Calculated properties

Task: estimate the PBEsol result for NiRhF6 (space group R-3) (+2.4% biaxial strain in the (0001) plane, other dimensions held).
Answer: frequency of the lowest Γ-point optical mode (negative values denote imaginary frequencies) 121.0 1/cm

Q: What does AK13 give for hexagonal SrSn$_3$O$_4$ (strontium tin oxide) (space group P$\bar{6}$2c, No. 190)?
A: The hole effective mass (harmonic mean over directions) is 0.989 m_e.

Q: What does optPBE-vdW give for monoclinic AsBiSb$_2$Sn$_2$Zn$_2$ (space group C2, No. 5)?
A: The formation energy per atom is -0.1 eV/atom.

Q: What does PET-OMat-S (machine-learned potential) give for Al5PBi2Sb2 (space group R3m) (-0.8% biaxial strain in the (0001) plane)?
A: The frequency of the lowest Γ-point optical mode (negative values denote imaginary frequencies) is 29.36 1/cm.

Task: estimate the rVV10 result for 3R-NbS2 (space group R3m).
Answer: N(E) within ~0.4 eV of E$_F$ 0.734 states/eV per atom and max. Γ phonon freq. (computed cell) 370.2 1/cm

Task: estimate the MACE-MPA-0 (machine-learned potential) result for ordered Zn0.25Cd0.75S0.25Se0.25Te0.5 (space group Cm, #8).
Answer: volume 30 Å^3/atom

Q: What does HSE06 give for AlB6N4P3 (space group R3m)?
A: The theoretical band-gap energy is 0.5 eV.

Q: What does HSE06 give for orthorhombic Rb$_2$AuCl (rubidium gold chloride) (space group Cmcm, No. 63)?
A: The volume is 38 Å^3/atom.

Q: What does HSE06 give for Cs2AuF (space group R-3m)?
A: The formation energy per atom is -1.4 eV/atom.

Task: estimate the SevenNet-l3i5 (machine-learned potential) result for trigonal AlIn$_5$P$_4$Sb$_2$ (space group P3m1, No. 156).
Answer: bulk elastic modulus 50 GPa

Q: What does HSE06 give for orthorhombic Ru-Rh compound RuRh$_3$ (space group Pmmm, No. 47)?
A: The N(E) within ~0.2 eV of E$_F$ is 0.873 states/eV per atom and the average band velocity magnitude at E$_F$ is 5.505 10⁵ m/s.

Task: estimate the PBEsol result for rhombohedral AsGa$_3$In$_2$Sb$_4$ (space group R3m, No. 160).
Answer: formation energy per atom -0.1 eV/atom

Q: What does r2SCAN give for tetragonal Ge$_2$W (space group I4/mmm, No. 139)?
A: The phonon-limited basal-plane resistivity at room temperature is 33.13 uOhm cm, the c-axis ρ$_e$-ph at room temperature is 20.82 uOhm cm, the λ$_e$-ph is 0.203 and the electron mean free path at room temperature is 15.33 nm.

Task: estimate the PBEsol result for rhombohedral Co$_2$NiGe$_2$ (cobalt nickel germanide) (space group R3m, No. 160) ([11$\bar{2}$0] axis strained uniaxially by +1.6%).
Answer: theoretical band-gap energy 0.0 eV

Q: What does LDA give for rhombohedral Al-Zn compound AlZn$_3$ (space group R$\bar{3}$m, No. 166) (biaxially strained by +3% in the (0001) plane, cell otherwise fixed)?
A: The N(E) within ~0.2 eV of E$_F$ is 0.294 states/eV per atom and the average band velocity magnitude at E$_F$ is 13.96 10⁵ m/s.

Q: What does PBEsol give for Co6CuRuAl4 (space group I4mm)?
A: The bulk elastic modulus is 188 GPa.